Crystal	Symmetry	System	Theory	Remark	Result
ordered Sn0.5Ge0.5	P3m1	+2% biaxial (0001) strain at constant perpendicular cell length	r2SCAN	-	calculated band gap 0.00 eV
TaMnRuAl	F-43m	-1.5% biaxial strain in the (001) plane, other dimensions held	LDA	-	mean nearest-neighbour (NN) spacing 2.567 Å; minimum first-shell distance around Mn 2.567 Å; maximum first-shell Mn–neighbour separation r_max 2.567 Å
Cd4HgZnS6	Cm	-	PBE	-	average electron effective mass 0.10 m_e
CrTiCN	R3m	+2% biaxial strain in the (0001) plane	revPBE	not the ground state	calculated band gap 0.00 eV
RhSc3C4	Immm	-	WC	-	density of states within about 0.2 eV of the Fermi energy 0.346 states/eV per atom
Al2RbKGe2O8	P3	+1% (0001) biaxial strain	HSE06	-	calculated band gap 5.31 eV
AlCu2Ag	Imm2	-	PBEsol	-	maximum first-shell Ag–neighbour separation r_max 2.821 Å
NiCo3Fe4	P4/mmm	-	RPBE	doubtful: it includes the strain energy of another functional's geometry	ΔHf -0.04 eV/atom